Simulation summary

Within r2SCAN+rVV10, the band of the O-H stretch of OH bonded to Si (the lower in wavenumber of 2 such; one mode per cell) at the reacting site after the step Hf-O-H* + HfCl4 → Hf-O-HfCl3* + HCl (earlier: HfCl4 binds at O-H and loses Cl as HCl, then H2O replaces the grafted group's Cl with OH, releasing HCl (three times)) on α-cristobalite SiO2(101) with 4.9 single silanols per nm² (1.6 nm² cell) (remark: not checked against measurements; the product may have lower forms) is found to have an infrared intensity (per cell, field normal to the surface) of 11 km/mol. Ce-doped tetragonal HfO₂ (P42/nmc) with 6.25% of the cation sites substituted (in-plane lattice fixed to the polar phase's (111) plane at 0% biaxial strain, most stable orientation of this phase, one Hf₃₀Ce₂O₆₄ special quasirandom structure) was studied in r2SCAN+rVV10 (remark: this method missed its lab check), where its energy relative to the polar Pca21 film equals 67.9 meV per formula unit.